Crystal	Symmetry	Case	Method	E_ads(H) from the RPA [eV]
Zr4C3O(201)	Cmmm	sites: 1	RPA, on RPBE's structures	0.09